Calculated properties

Calculations on Al4InP5 (space group R3m, no. 160) with Hartree-Fock yield a softest optical mode frequency at q = 0 (negative if unstable) of 65.82 cm^-1. With PBEsol, we obtain for Ga4AsBi3 (space group P-43m, no. 215) a softest optical mode frequency at q = 0 (negative if unstable) of 33.98 cm^-1.